Zr2AlC in R-3m by r²SCAN -> density 5.313 g/cm³, mean distance to the nearest neighbour 2.483 Å, lattice constant a 3.316 Å, lattice constant c 21.80 Å, mean distance from the Al site to its 12 nearest neighbours 3.179 Å; vs observed: Zr2AlC (P63/mmc): density 5.3 g/cm³ (theoretical density from lattice parameters)
GeBrI in C2/m by r²SCAN+rVV10 -> density 4.739 g/cm³, mean distance to the nearest neighbour 2.806 Å, lattice constant a 14.78 Å, lattice constant b 4.127 Å, lattice constant c 7.078 Å, β of the conventional cell 114.9 °
Pt2Te3S in P-3m1 by r²SCAN+D3(BJ) -> density 9.405 g/cm³, mean distance to the nearest neighbour 2.581 Å, lattice constant a 7.795 Å, lattice constant c 5.402 Å, mean distance from S to its 3 nearest neighbours 2.452 Å, mean distance from Te to its 3 nearest neighbours 2.683 Å
Bi$_3$Sn$_4$Cs in P4/mmm by r²SCAN -> density 6.891 g/cm³, mean distance to the nearest neighbour 3.165 Å, lattice constant a 5.951 Å, lattice constant c 8.402 Å, mean distance from the Sn site to its 9 nearest neighbours 3.601 Å
BaMoBiO6 in P312 by r²SCAN -> density 5.972 g/cm³, mean distance to the nearest neighbour 2.053 Å, lattice constant a 5.580 Å, lattice constant c 5.550 Å, mean distance from the Bi site to its 6 nearest neighbours 2.186 Å
Pd$_2$Lu$_2$Ge in Immm by r²SCAN -> density 10.82 g/cm³, mean distance to the nearest neighbour 2.700 Å, lattice constant a 4.330 Å, lattice constant b 5.528 Å, lattice constant c 8.146 Å, mean distance from the Lu site to its 15 nearest neighbours 3.223 Å
RhFe$_2$ in Fd$\bar{3}$m by GGA-PBEsol -> density 10.13 g/cm³, mean distance to the nearest neighbour 2.450 Å, lattice constant a 6.554 Å, mean distance from the Fe site to its 6 nearest neighbours 2.317 Å
Zn$_3$FeHf$_2$ in R$\bar{3}$m by GGA-PBEsol -> density 11.20 g/cm³, mean distance to the nearest neighbour 2.654 Å, lattice constant a 5.025 Å, lattice constant c 12.39 Å, mean distance from the Hf site to its 16 nearest neighbours 2.986 Å